DFT results

When FeCoRh2 (P4/mmm) is calculated with r2SCAN, the bare intraband plasma frequency ħω_p is 5.80 eV, the energy of the lowest plasmon mode is 8.52 eV, the quasi-static Q_LSPR (−ε_1/ε_2) at 633 nm is 0.01, the solar absorptance of an opaque sample is 37 %, the luminous transmittance T_lum for a 10 nm thin film is 18 % and the width of the photon-energy range with hyperbolic dispersion is 0.00 eV.